When La2ScAlO6 [P-6m2, hexagonal] is calculated with DFT (PBEsol), the theoretical density is 5.258 g/cm3, the avg. NN distance rNN is 2.041 Å, the lattice parameter a is 3.725 Å, the c-axis length is 11.71 Å and the ⟨d⟩ from the La site to its 6 NNs is 2.389 Å. We ran MACE-MPA-0 (machine-learned potential) on W4GaAlC2 [P-6m2] and found that its formation enthalpy is 0.00 eV/atom. We ran RPBE+D3 on CuPt-ordered InGaSb2 [R3m] and found that its formation enthalpy is -0.13 eV/atom. When Sn2AsF [Pmn21, orthorhombic] (at 1 GPa) is calculated with rev-vdW-DF2, the volume is 24.5 Å^3/atom. We ran PET-OMat-S (machine-learned potential) on LiLaBi2 [P4/nmm] (+1.5% uniaxial strain along [110], other dimensions held) and found that its elastic strain energy is 1.805 meV atom⁻¹ and its uniaxial stress (tension positive) is 1.292 GPa. When HfWO5 [Pmn21, orthorhombic] (-1.5% uniaxial strain along [100]) is calculated with DFT (PBEsol), the maximum distance from W to its first-shell neighbors is 2.127 Å and the mean transverse strain ε_trans is 0.427 %. We ran DFT (PBE) on GeSi3O8 [C2] (-2.25% biaxial strain in the (001) plane, other dimensions held) and found that its reciprocal of the direction-averaged inverse hole effective mass is 2.507 m0, its elastic strain energy is 3.538 meV atom⁻¹ and its average in-plane normal stress (+ tensile, − compressive) is -1.318 GPa. When TaSi2C3 [P3m1] (+3% uniaxial strain along [0001]) is calculated with DFT (PBEsol), the lattice parameter a is 3.141 Å, the c-axis length is 8.287 Å, the theoretical density is 6.405 g/cm3, the avg. NN distance rNN is 1.940 Å, the smallest first-neighbour distance of silicon is 1.908 Å and the maximum distance from Si to its first-shell neighbors is 1.981 Å. When K2NaWF6 [Fm-3m, cubic] is calculated with DFT (PBE), the theoretical density is 4.103 g/cm3, the avg. NN distance rNN is 2.288 Å, the lattice parameter a is 8.645 Å and the ⟨d⟩ from the W site to its 6 NNs is 2.073 Å. When Cd5ZnS6 [P3m1, trigonal] (+1% biaxial strain in the (0001) plane) is calculated with hybrid DFT (HSE06), the calculated energy band gap is 2.37 eV. When Ti2Ni2AlP [R3m, rhombohedral] is calculated with DFT (PBE), the reciprocal of the direction-averaged inverse hole effective mass is 0.700 m0. When ZrTiWSi6 [P2] (+0.75% biaxial strain in the (001) plane) is calculated with DFT (r2SCAN), the D(E) averaged from about 0.2 eV below to about 0.2 eV above EF is 0.243 states/eV per atom, the elastic strain energy is 2.187 meV atom⁻¹ and the average in-plane normal stress (+ tensile, − compressive) is 3.151 GPa.